With B2GP-PLYP-D3(BJ)//ωB97X-D3(BJ), we obtain for the gas-phase dissociative electron attachment e⁻ + CrOF → CrF + O⁻ (remark: not checked against measurements; spin-contaminated) a minimum energy thermochemically required for the reaction at 0 K of 3.48 eV. Calculations on electron-impact cracking of Si(GeH3)F3 gas to Si(GeH3)F2⁺ + F + 2e⁻ with r2SCAN-D4//ωB97X-D3(BJ) (remark: not checked against measurements) yield a minimum energy thermochemically required for the reaction at 0 K of 14.25 eV. Calculations on the electron-attachment-induced cleavage of vapor-phase ZnCl2(NH3) into neutral ZnCl(NH3) and the atomic chlorine anion with B2GP-PLYP-D3(BJ)//ωB97X-D3(BJ) (remark: not checked against measurements) yield a minimum energy thermochemically required for the reaction at 0 K of 1.09 eV. With CCSD(T)//ωB97X-D3(BJ), we obtain for the gas-phase dissociative ionization e⁻ + ClF2 → ClF + F⁺ + 2 e⁻ (remark: not checked against measurements) a minimum energy thermochemically required for the reaction at 0 K of 17.92 eV. With PBE0-D3(BJ)//ωB97X-D3(BJ), we obtain for electron ionization of gaseous CoCl2(PH3) with neutral loss of CoCl2 to leave PH3⁺ and 2 free electrons (remark: not checked against measurements) a minimum energy thermochemically required for the reaction at 0 K of 10.48 eV. With PBE0-D3(BJ)//ωB97X-D3(BJ), we obtain for the gas-phase dissociative ionization e⁻ + tBu-amd → CH3CNC(CH3)3 + NtBu⁺ (rearranged) + 2 e⁻ (parent molecule: the neutral radical of the N,N'-di-tert-butylacetamidinato ligand) (remark: not checked against measurements) a minimum energy thermochemically required for the reaction at 0 K of 9.03 eV. With PBE0-D3(BJ)//ωB97X-D3(BJ), we obtain for the gas-phase dissociative electron attachment e⁻ + InMe2(tBu) → InMe2 + tBu⁻ (remark: not checked against measurements) a minimum energy thermochemically required for the reaction at 0 K of 2.26 eV. Calculations on the dissociative attachment of a free electron to TeOBr2 (gas phase, products TeBr2⁻ and O) with CCSD(T)//ωB97X-D3(BJ) (remark: not checked against measurements) yield a minimum energy thermochemically required for the reaction at 0 K of 0.94 eV. With ωB97M-V//ωB97X-D3(BJ), we obtain for the gas-phase dissociative electron attachment e⁻ + SnCl3(NC4H8) → SnCl3⁻ + NC4H8 (ligand: pyrrolidino) (remark: not checked against measurements) a minimum energy thermochemically required for the reaction at 0 K of -1.63 eV. Calculations on the electron-attachment-induced cleavage of vapor-phase AlCl(SH) into neutral Al(SH) and the atomic chlorine anion with CCSD(T)//ωB97X-D3(BJ) (remark: not checked against measurements) yield a minimum energy thermochemically required for the reaction at 0 K of -0.27 eV. Calculations on the gas-phase dissociative electron attachment e⁻ + HMe-amd → CH3NHCNCH3⁻ + CH3 (parent molecule: N,N'-dimethylacetamidine) with r2SCAN-D4//ωB97X-D3(BJ) (remark: not checked against measurements) yield a minimum energy thermochemically required for the reaction at 0 K of 2.81 eV. With ωB97M-V//ωB97X-D3(BJ), we obtain for the gas-phase dissociative ionization e⁻ + FeCpH(CO) → FeCpH⁺ (rearranged) + CO + 2 e⁻ (remark: not checked against measurements) a minimum energy thermochemically required for the reaction at 0 K of 8.33 eV. With r2SCAN-D4//ωB97X-D3(BJ), we obtain for the gas-phase dissociative electron attachment e⁻ + SbF4 → SbF3 + F⁻ (remark: not checked against measurements) a minimum energy thermochemically required for the reaction at 0 K of -1.40 eV. Calculations on the gas-phase dissociative ionization e⁻ + Pd(hfac) → Pd + hfac⁺ (rearranged) + 2 e⁻ (hfac: hexafluoroacetylacetonato) with r2SCAN-D4//ωB97X-D3(BJ) (remark: not checked against measurements) yield a minimum energy thermochemically required for the reaction at 0 K of 13.47 eV. Calculations on the gas-phase ion-pair formation e⁻ + SiMe2(NiPr2) → SiMe2⁻ + NiPr2⁺ (rearranged) + e⁻ with r2SCAN-D4//ωB97X-D3(BJ) (remark: not checked against measurements) yield a minimum energy thermochemically required for the reaction at 0 K of 7.44 eV. With r2SCAN-D4//ωB97X-D3(BJ), we obtain for fragmentation of the vapor-phase tetrahydrofuran complex GaF3(C4H8O) on electron capture into F⁻ and GaF2(C4H8O) (thf: tetrahydrofuran) (remark: not checked against measurements) a minimum energy thermochemically required for the reaction at 0 K of 2.22 eV. Calculations on the gas-phase dissociative electron attachment e⁻ + SiF(OMe) → Si(OMe) + F⁻ with B2GP-PLYP-D3(BJ)//ωB97X-D3(BJ) (remark: not checked against measurements) yield a minimum energy thermochemically required for the reaction at 0 K of 3.10 eV. With r2SCAN-D4//ωB97X-D3(BJ), we obtain for the H⁻ + IrH2⁺ ion-pair channel of gas-phase IrH3 under electron impact (remark: not checked against measurements) a minimum energy thermochemically required for the reaction at 0 K of 11.33 eV. With CCSD(T)//ωB97X-D3(BJ), we obtain for the gas-phase dissociative electron attachment e⁻ + BiOF → BiO + F⁻ (remark: not checked against measurements) a minimum energy thermochemically required for the reaction at 0 K of 0.60 eV. Calculations on the gas-phase dissociative ionization e⁻ + MoO2Cl2(OH2) → MoO2Cl(OH2) + Cl⁺ + 2 e⁻ with PBE0-D3(BJ)//ωB97X-D3(BJ) (remark: not checked against measurements) yield a minimum energy thermochemically required for the reaction at 0 K of 16.50 eV. With ωB97M-V//ωB97X-D3(BJ), we obtain for the gas-phase dissociative electron attachment e⁻ + TeMe(SiH3) → TeMe + SiH3⁻ (remark: not checked against measurements) a minimum energy thermochemically required for the reaction at 0 K of 1.14 eV. Calculations on the gas-phase dissociative ionization e⁻ + MgH(tBu) → MgH + tBu⁺ + 2 e⁻ with ωB97M-V//ωB97X-D3(BJ) (remark: not checked against measurements) yield a minimum energy thermochemically required for the reaction at 0 K of 8.70 eV. With B2GP-PLYP-D3(BJ)//ωB97X-D3(BJ), we obtain for the electron-attachment-induced cleavage of vapor-phase MoO(OH)2 into neutral Mo(OH)2 and the atomic oxygen anion (remark: not checked against measurements; a ground state's spin is unsure) a minimum energy thermochemically required for the reaction at 0 K of 5.53 eV. Calculations on the gas-phase ion-pair formation e⁻ + As(NMe2)2 → As(NMe2)⁺ + NMe2⁻ + e⁻ with r2SCAN-D4//ωB97X-D3(BJ) (remark: not checked against measurements) yield a minimum energy thermochemically required for the reaction at 0 K of 8.63 eV. Calculations on the dissociative (e,2e) reaction of gas-phase SiOClBr leading to neutral SiClBr and the O⁺ ion with r2SCAN-D4//ωB97X-D3(BJ) (remark: not checked against measurements) yield a minimum energy thermochemically required for the reaction at 0 K of 19.30 eV. With ωB97M-V//ωB97X-D3(BJ), we obtain for electron-impact ion-pair formation from gas-phase InCl2(NC4H8) yielding InCl2⁻ and rearranged NC4H8⁺ (ligand: pyrrolidino) (remark: not checked against measurements) a minimum energy thermochemically required for the reaction at 0 K of 4.20 eV. Calculations on the gas-phase dissociative ionization e⁻ + MoO(NH2)2 → MoO(NH2) + NH2⁺ + 2 e⁻ with B2GP-PLYP-D3(BJ)//ωB97X-D3(BJ) (remark: not checked against measurements; a ground state's spin is unsure) yield a minimum energy thermochemically required for the reaction at 0 K of 14.81 eV. Calculations on the gas-phase dissociative ionization e⁻ + Si(SiMe3)F2 → SiF2 + SiMe3⁺ + 2 e⁻ with B2GP-PLYP-D3(BJ)//ωB97X-D3(BJ) (remark: not checked against measurements) yield a minimum energy thermochemically required for the reaction at 0 K of 7.60 eV. With ωB97M-V//ωB97X-D3(BJ), we obtain for C⁺ production in the gas phase through e⁻ + CBr → C⁺ + Br + 2e⁻ (remark: not checked against measurements) a minimum energy thermochemically required for the reaction at 0 K of 14.62 eV. Calculations on the gas-phase dissociative ionization e⁻ + In(NHMe) → In + NHMe⁺ (rearranged) + 2 e⁻ with B2GP-PLYP-D3(BJ)//ωB97X-D3(BJ) (remark: not checked against measurements) yield a minimum energy thermochemically required for the reaction at 0 K of 8.70 eV. Calculations on the gas-phase dissociative electron attachment e⁻ + InMe2(NH2) → InMe2⁻ + NH2 with CCSD(T)//ωB97X-D3(BJ) (remark: not checked against measurements) yield a minimum energy thermochemically required for the reaction at 0 K of 1.99 eV. With r2SCAN-D4//ωB97X-D3(BJ), we obtain for the gas-phase dissociative ionization e⁻ + TiCp → Ti⁺ + Cp + 2 e⁻ (remark: not checked against measurements; a ground state's spin is unsure) a minimum energy thermochemically required for the reaction at 0 K of 10.18 eV.